Calculated properties

r2SCAN+U gives VMo2O5 [Cc] an altermagnetic (AM) stabilisation energy ΔE = min(E_non-AM) − min(EAM) of 0.0 meV per magnetic atom. r2SCAN predicts that tetragonal Ca5Pd3N5 [No. 123] has a K0 of 94 GPa. PBEsol predicts that orthorhombic NiPd4Se [No. 65] (remark: the magnetic order is undecided) has a largest atom-resolved magnetic moment of 0.82 μ_B, a saturation magnetic polarisation Js of 0.00 T, a Fermi-level spin polarization magnitude of 0.00 % and an energy of the lowest non-ferromagnetic order relative to the ferromagnetic state of -1 meV per magnetic atom. r2SCAN gives tetragonal TiMo2In [No. 129] (remark: the magnetic order is undecided) a largest atom-resolved magnetic moment of 0.08 μ_B, a saturation magnetic polarisation Js of 0.00 T, a Fermi-level spin polarization magnitude of 0.00 % and an energy of the lowest non-ferromagnetic order relative to the ferromagnetic state of 0.0 meV per magnetic atom. r2SCAN predicts that rhombohedral Li2Sc3AsS4 [No. 166] has a mass density of 3.15 g cm⁻³, an energy relative to the most stable decomposition products of 12 meV/atom and a cohesive energy (E_coh) of 4.92 eV atom⁻¹. r2SCAN+rVV10 gives trigonal Cu8P7 [No. 164] (without spin polarization) a mass density of 5.47 g cm⁻³, a cohesive energy (E_coh) of 3.86 eV atom⁻¹ and a N(EF) of 0.435 per eV per atom. HSE06 with spin-orbit coupling predicts that orthorhombic PdGeS3 [No. 51] has a calculated bandgap energy of 1.87 eV. r2SCAN predicts that monoclinic Ir2Si3 [No. 11] has a calculated bandgap energy of 0.00 eV. r2SCAN predicts that cubic Ti4ON3 [No. 221] has a volume per atom of 9.5 Å³/atom. r2SCAN+rVV10 predicts that monoclinic Pd2Ir2S5 [No. 7] has a volume per atom of 16.3 Å³/atom. r2SCAN gives VCu2Au [P4/nmm] (remark: the magnetic order is undecided) a magnetic moment per atom of 0.00 Bohr magnetons per atom. r2SCAN+U+rVV10 predicts that Mn2(SO4)3 [P-1] has a K0 of 54 GPa.